Computed values

GaCl2I [P-1]
functional: HSE06+D3
remark: without LO-TO splitting
highest Γ-point phonon frequency: 422 cm^-1

hexagonal TaAu5 [No. 189]
functional: N12
V/N: 17.1 A^3/atom

tetragonal Sc2Zr2CoNiZn2 [No. 107]
functional: DFT (LDA)
theoretical electronic band gap: 0.00 eV

cubic MgY2Ag [No. 225]
functional: DFT-PBEsol
bulk modulus B: 57 GPa